{"compound": "ZrO2", "space_group": "P42/nmc", "system": "Ta substituting for Zr, 1 in 8", "method": "DFT-r2SCAN", "total magnetic moment per cell [Bohr magnetons]": 1, "maximum spin magnetic moment on a single atom [Bohr magnetons]": 0.700}
{"compound": "ordered TaAs₀.₅P₀.₅", "space_group": "Imm2", "system": "(100) face, 5.1 Å film", "method": "PET-OMat-S (machine-learned potential)", "surface energy per unit area [J/m2]": 2.33}
{"compound": "chalcostibite copper antimony disulfide", "system": "(100) face, 15.0 Å film", "method": "DFT-PBE", "remark": "doubtful: it includes the strain energy of another functional's geometry", "surface energy per unit area [J/m2]": 0.41}
{"compound": "Pb₂Rh₃S₂", "space_group": "R-3m", "system": "point defect P_S, 1 in 8", "method": "PET-OMAD-S (machine-learned potential)", "substitution energy E_sub [eV]": 0.46}
{"compound": "SnGeSSe", "space_group": "R3m", "system": "(11-20) surface, 6.0 Å film", "method": "DFT-PBE", "electron affinity [eV]": 3.91}
{"compound": "NiAs-type SnCu", "space_group": "P63/mmc", "system": "(10-10) surface, 10.9 Å film", "method": "DFT-PBE", "surface energy per unit area [J/m2]": 0.74}
{"compound": "ordered MoTe₀.₇₅S₀.₂₅Se", "system": "nanosheet", "method": "DFT-r2SCAN", "remark": "doubtful", "ionization potential [eV]": 5.16}
{"compound": "Ga2TeSe", "space_group": "R3m", "system": "sheet, 1 layer", "method": "DFT (LDA)", "remark": "doubtful", "electron affinity [eV]": 3.98}
{"compound": "TlCsClI", "space_group": "P4mm", "method": "DFT-r2SCAN", "remark": "doubtful: it includes the strain energy of another functional's geometry", "ΔEf [eV per atom]": -1.52}
{"compound": "ordered PdGe₀.₅Si₀.₅", "space_group": "Pmn2₁", "system": "(100) face, 5.2 Å film", "method": "PET-OMat-S (machine-learned potential)", "surface energy per unit area [J/m2]": 1.04}
{"compound": "Al₅Co₂", "space_group": "C2/m", "method": "DFT-PBE", "minimum interatomic distance [Å]": 2.524}
{"compound": "InAgY", "space_group": "I4mm", "system": "(110) face, 12.4 Å film", "method": "DFT-PBE", "electron work function [eV]": 3.51}
{"compound": "TiHf₂C₃", "space_group": "I4/mmm", "system": "point defect B_C (next to 5 Hf and 1 Ti), 1 in 15", "method": "r2SCAN+D3(BJ)", "substitution energy E_sub [eV]": 1.47}
{"compound": "AgRhBaAs₂", "space_group": "I-4m2", "system": "(100) face, 4.4 Å film", "method": "DFT-PBE", "average DOS within approximately ±0.2 eV of the Fermi level [states/eV per atom]": 0.482}
{"compound": "ordered Mg₀.₂₅Cd₀.₇₅O", "space_group": "Amm2", "system": "(010) face, 4.3 Å film", "method": "optB88-vdW", "electron work function [eV]": 5.51}
{"compound": "CrF2", "space_group": "P21/c", "system": "(010) surface, 11.6 Å film", "method": "DFT-PBEsol", "electron work function [eV]": 4.29}